Calculated properties

Mo₅InB₅ in Cmmm; DFT (r2SCAN); shear modulus G 142 GPa; elastic modulus (E) 356 GPa
HgPo in F4̄3m; r²SCAN+rVV10; shear modulus G 10 GPa; elastic modulus (E) 28 GPa
MgIn₂Al₆As₈Te in Cmc2₁; DFT (r2SCAN); shear modulus G 35 GPa; elastic modulus (E) 88 GPa
Cs4Rb8Cu12SbO4(AsO4)7 in R3m; DFT (r2SCAN); shear modulus G 14 GPa; elastic modulus (E) 34 GPa
Cr₃Os₂Ag₂ in I4/mmm; DFT (r2SCAN); shear modulus G 76 GPa; elastic modulus (E) 195 GPa
K₂₃Tl(CN₂)₁₂ in Cm; DFT (r2SCAN); shear modulus G 13 GPa; elastic modulus (E) 36 GPa
ordered In₀.₁₂₅Al₀.₈₇₅N in Cm; DFT (r2SCAN); shear modulus G 117 GPa; elastic modulus (E) 293 GPa
orthorhombic perovskite NdCuO₃; DFT (r2SCAN); shear modulus G 77 GPa; elastic modulus (E) 200 GPa
Ca₂PbY₂O₄(BO₃)₂ in P2₁/c; DFT (r2SCAN); shear modulus G 53 GPa; elastic modulus (E) 139 GPa
YPd₅Hg₂ in I4/mmm; DFT-LDA; shear modulus G 48 GPa; elastic modulus (E) 132 GPa
Ni₄Zn₃Ga in I4/mmm; DFT (PBEsol); shear modulus G 69 GPa; elastic modulus (E) 182 GPa
Bi₅As₁₁O₂₃ in P1; DFT (r2SCAN); shear modulus G 16 GPa; elastic modulus (E) 38 GPa
Ag2CdGeS4 in Pmn21; DFT (r2SCAN); shear modulus G 16 GPa; elastic modulus (E) 43 GPa
Na₂Mg₅HfTa₄Ru₄ in P4mm; DFT (PBEsol); shear modulus G 35 GPa; elastic modulus (E) 89 GPa
Li₂TbYTe₄ in Cm; r²SCAN+rVV10; shear modulus G 23 GPa; elastic modulus (E) 58 GPa
ordered Ge₀.₇₅Si₀.₂₅O₂ in P2₁/c; DFT (r2SCAN); shear modulus G 164 GPa; elastic modulus (E) 408 GPa
BaNb₂O₄ in P6₃/mmc; DFT (r2SCAN); shear modulus G 70 GPa; elastic modulus (E) 181 GPa
Sc₃Mo₈N₁₆ in P6₃/mmc; DFT (r2SCAN); shear modulus G 168 GPa; elastic modulus (E) 424 GPa
InSnTe₂ in R3̄m; r²SCAN+rVV10; shear modulus G 17 GPa; elastic modulus (E) 45 GPa
CuMn2AlO6 in Ibca; r²SCAN+U; shear modulus G 89 GPa; elastic modulus (E) 233 GPa
La₃MgO in Pm3̄m; r²SCAN+rVV10; shear modulus G 35 GPa; elastic modulus (E) 89 GPa
Zn₃Ge₇P₆ in I4̄3m; DFT (r2SCAN); shear modulus G 55 GPa; elastic modulus (E) 134 GPa
GeS in P2₁/m; r²SCAN+rVV10; shear modulus G 27 GPa; elastic modulus (E) 64 GPa
CoPt₂ in C2/m; DFT (r2SCAN); shear modulus G 85 GPa; elastic modulus (E) 227 GPa